ScZrPtPd (110) surface [F-43m], 4.6 Å film by MS1 => theoretical energy band gap 0.00 eV
Si2C [I41/amd], (110) surface, 4.6 Å film by BLYP (remark: doubtful: it includes the strain energy of another functional's geometry) => specific surface energy 1.69 J m⁻²
MnNiZn6 [P4/mmm] by DFT (LDA) => DOS within ~0.4 eV of E_F 0.419 states/eV per atom, spin polarisation in the vicinity of the Fermi level -11.00 %, largest on-site spin moment 2.743 μ_B
CaPd6As4 [P-6m2] by r²SCAN+SOC => DOS within ~0.4 eV of E_F 0.501 states/eV per atom
Hf2N (010) surface [Pnnm], 10.9 Å film by PET-OMat-S (machine-learned potential) => specific surface energy 2.13 J m⁻²
ordered Sn0.25Ge0.75 (11-20) surface [R3m], 4.2 Å film, hydrogen-capped by DFT (LDA) => surface formation energy with respect to the bulk and H2 molecules 0.191 J m⁻²
Mg4Zr4Pd3Pt5 [Cm] by DFT-PBEsol => cell volume per atom 17.5 A^3/atom
ordered Cd0.8Hg0.2S0.8Se0.2 (11-20) surface [R3m], 4.2 Å film by DFT-HSE06 => ⟨d_NN⟩ 2.471 angstrom, extent of the slab's atomic coordinates along the surface normal 2.757 angstrom, minimum interatomic distance 2.450 angstrom
NbBr2I2 [Immm], point defect Se(I) (site 1 of 2), 1 in 16 by rVV10 => theoretical maximum bandgap in the neighbourhood of the Fermi energy 0.417 eV, theoretical E_LUMO − E_HOMO 0.417 eV
ScAuOSe [P21], neutral point defect Se(Au) (2-fold site), 32-atom cell by DFT-PBEsol (remark: doubtful: a reported test of magnetic order or of stability may not show what is said of it) => greatest distance moved by any host atom 1.469 angstrom
LaH2Cl, neutral H vacancy (6-fold site) in a sheet, 72-atom cell by r²SCAN+D3(BJ) => EA 3.96 eV
ordered LaPd2Ga1.5Al0.5 [C222], point defect Cu(Pd) (site 1 of 3), 1 in 12 by DFT-PBEsol => energy of substitution 0.96 eV